DFT (PBEsol) gives Co7Ga3 [C2/m] an E_form of -0.1 eV/atom.
rev-vdW-DF2 predicts that Al₆Se₅S [P3m1, no. 156] (remark: without LO-TO splitting) has a maximum zone-center phonon frequency (no LO-TO splitting) of 457 cm^-1.
MACE-MPA-0 (machine-learned potential) gives Hf₂Co₃Ga [R3̄m, no. 166] a compression modulus of 177 GPa.
DFT (PBEsol) predicts that MnNi₆Zn [P4/mmm, no. 123] has an E_form of -0.1 eV/atom.
DFT (PBEsol) gives Sc2IrCoGa4 [Amm2] an E_form of -0.6 eV/atom.
HLE17 gives CaHfO₃ [R3̄, no. 148] (remark: doubtful) a harmonic average of the effective mass of holes over crystal directions of 2.714 mₑ.
DFT (r2SCAN) predicts that ordered Zn₁.₅Cd₀.₅GaNO₂ [P1, no. 1] (uniaxial strain ε = -0.75% along [100]) has a harmonic average of the effective mass of holes over crystal directions of 0.610 mₑ, a ΔE vs. the undeformed cell of 0.466 meV/atom and a uniaxial stress (tension positive) of -1.492 GPa.
PET-OMat-S (machine-learned potential) predicts that Ta₃Ti₃WIr₅ [Cmm2, no. 35] has a volume of 16 Å³ per atom.
DFT (PBEsol) gives KPuCO5 [P63/mmc] a min. optical phonon freq. at Γ (imag. as negative) of 42.78 cm^-1.
DFT (r2SCAN) predicts that Sn₂GeTeSe₃ [P1, no. 1] (P1 ordering, 42% unlike pairs) has a crystal density of 5.763 g/cm³, a mean distance to the closest neighbouring atom of 2.726 Å, a lattice constant a of 7.913 Å, a lattice parameter b of 7.972 Å and a cell length c of 8.016 Å.
HSE06+D3(BJ) gives C₁₄H₈Se₂ [P2₁/c, no. 14] a me* of 1.95 mₑ.
optB86b-vdW predicts that Ti₅Ga [Cmmm, no. 65] (remark: doubtful: it includes the strain energy of another functional's geometry) has an E_form of -0.2 eV/atom.